Calculated properties

With r²SCAN shifted to the HSE06 gap, we obtain for SrHgBe2F8 in C2/m a threshold energy for direct absorption of 1 per micrometer of 6.15 eV, a calculated energy difference ΔE (absorption onset minus band gap) of 0.56 eV, a threshold energy for direct absorption of 10 per micrometer of 7.08 eV, an α at 589 nm (direct transitions only) of 0.00 per μm and a limiting efficiency of a 0.5-micrometre-thick solar cell based on the direct absorption spectrum of 0.0 %. Calculations on C30H32N2O8 in P-1 with r²SCAN+rVV10 shifted to the HSE06 gap yield a threshold energy for direct absorption of 1 per micrometer of 3.08 eV, a calculated energy difference ΔE (absorption onset minus band gap) of 0.02 eV, a threshold energy for direct absorption of 10 per micrometer of 3.08 eV, an α at 589 nm (direct transitions only) of 0.00 per μm and a limiting efficiency of a 0.5-micrometre-thick solar cell based on the direct absorption spectrum of 2.0 %. Calculations on β-gallium oxide hydroxide with r²SCAN shifted to the HSE06 gap yield a threshold energy for direct absorption of 1 per micrometer of 5.28 eV, a calculated energy difference ΔE (absorption onset minus band gap) of 0.08 eV, a threshold energy for direct absorption of 10 per micrometer of 6.25 eV, an α at 589 nm (direct transitions only) of 0.00 per μm and a limiting efficiency of a 0.5-micrometre-thick solar cell based on the direct absorption spectrum of 0.0 %. With r²SCAN shifted to the HSE06 gap, we obtain for KScSiS4 in P2_1 a threshold energy for direct absorption of 1 per micrometer of 3.55 eV, a calculated energy difference ΔE (absorption onset minus band gap) of 0.16 eV, a threshold energy for direct absorption of 10 per micrometer of 3.90 eV, an α at 589 nm (direct transitions only) of 0.00 per μm and a limiting efficiency of a 0.5-micrometre-thick solar cell based on the direct absorption spectrum of 1.1 %. With r²SCAN shifted to the HSE06 gap, we obtain for Ba3CaF8 in I4/mmm a threshold energy for direct absorption of 1 per micrometer of 8.78 eV, a calculated energy difference ΔE (absorption onset minus band gap) of 0.27 eV, a threshold energy for direct absorption of 10 per micrometer of 9.74 eV, an α at 589 nm (direct transitions only) of 0.00 per μm and a limiting efficiency of a 0.5-micrometre-thick solar cell based on the direct absorption spectrum of 0.0 %. Calculations on CsZnP3O9 in R3 with r²SCAN shifted to the HSE06 gap yield a threshold energy for direct absorption of 1 per micrometer of 7.56 eV, a calculated energy difference ΔE (absorption onset minus band gap) of 0.54 eV, a threshold energy for direct absorption of 10 per micrometer of 8.74 eV, an α at 589 nm (direct transitions only) of 0.00 per μm and a limiting efficiency of a 0.5-micrometre-thick solar cell based on the direct absorption spectrum of 0.0 %. With r²SCAN+rVV10 shifted to the HSE06 gap, we obtain for Cs3KSb2O5 in Cm a threshold energy for direct absorption of 1 per micrometer of 3.99 eV, a calculated energy difference ΔE (absorption onset minus band gap) of 0.03 eV, a threshold energy for direct absorption of 10 per micrometer of 4.14 eV, an α at 589 nm (direct transitions only) of 0.00 per μm and a limiting efficiency of a 0.5-micrometre-thick solar cell based on the direct absorption spectrum of 0.0 %. Calculations on KNa5Br6 in C2/m with r²SCAN+rVV10 shifted to the HSE06 gap yield a threshold energy for direct absorption of 1 per micrometer of 5.46 eV, a calculated energy difference ΔE (absorption onset minus band gap) of 0.03 eV, a threshold energy for direct absorption of 10 per micrometer of 6.20 eV, an α at 589 nm (direct transitions only) of 0.00 per μm and a limiting efficiency of a 0.5-micrometre-thick solar cell based on the direct absorption spectrum of 0.0 %. Calculations on calcium selenate in I4_1/amd with r²SCAN shifted to the HSE06 gap yield a threshold energy for direct absorption of 1 per micrometer of 6.45 eV, a calculated energy difference ΔE (absorption onset minus band gap) of 0.62 eV, a threshold energy for direct absorption of 10 per micrometer of 7.02 eV, an α at 589 nm (direct transitions only) of 0.00 per μm and a limiting efficiency of a 0.5-micrometre-thick solar cell based on the direct absorption spectrum of 0.0 %. With r²SCAN shifted to the HSE06 gap, we obtain for YGaO3 in P6_3/mmc a threshold energy for direct absorption of 1 per micrometer of 4.81 eV, a calculated energy difference ΔE (absorption onset minus band gap) of 0.43 eV, a threshold energy for direct absorption of 10 per micrometer of 5.70 eV, an α at 589 nm (direct transitions only) of 0.00 per μm and a limiting efficiency of a 0.5-micrometre-thick solar cell based on the direct absorption spectrum of 0.0 %. Calculations on AlAsS4 in I-4 with r²SCAN+rVV10 shifted to the HSE06 gap yield a threshold energy for direct absorption of 1 per micrometer of 3.27 eV, a calculated energy difference ΔE (absorption onset minus band gap) of 0.60 eV, a threshold energy for direct absorption of 10 per micrometer of 3.49 eV, an α at 589 nm (direct transitions only) of 0.00 per μm and a limiting efficiency of a 0.5-micrometre-thick solar cell based on the direct absorption spectrum of 2.2 %. With r²SCAN+rVV10 shifted to the HSE06 gap, we obtain for C14H11NO2S in P-1 a threshold energy for direct absorption of 1 per micrometer of 4.60 eV, a calculated energy difference ΔE (absorption onset minus band gap) of 0.01 eV, a threshold energy for direct absorption of 10 per micrometer of 4.71 eV, an α at 589 nm (direct transitions only) of 0.00 per μm and a limiting efficiency of a 0.5-micrometre-thick solar cell based on the direct absorption spectrum of 0.0 %.